First-principles data

1. cubic Ge₃C₅ in P4̄3m: GFN1-xTB (tight binding) bulk elastic modulus 215 GPa
2. half-Heusler HfPtGe: PET-OMat-S+D3(BJ) (machine-learned potential) bulk elastic modulus 170 GPa
3. zinc-blende InP in F-43m: PBE bulk elastic modulus 59 GPa [experimental value: bulk modulus = 72.47 GPa]
4. monoclinic MgCdZn₂Te₄ in Pm: PET-MAD-S 1.6+D3(BJ) (machine-learned potential) bulk elastic modulus 43 GPa
5. GaCu2Zn in P4/mmm: SevenNet-l3i5 (machine-learned potential) bulk elastic modulus 111 GPa
6. TiMoAl2 in Pmmm: MACE-MPA-0 (machine-learned potential) bulk elastic modulus 176 GPa
7. L12 Ni3Ge in Pm-3m: LDA bulk elastic modulus 245 GPa
8. alpha-quartz GeO2 in P3221: r2SCAN bulk elastic modulus 41 GPa [experimental value: bulk modulus = 39.1 GPa (quartz structure, isothermal, neutron diffraction compression)]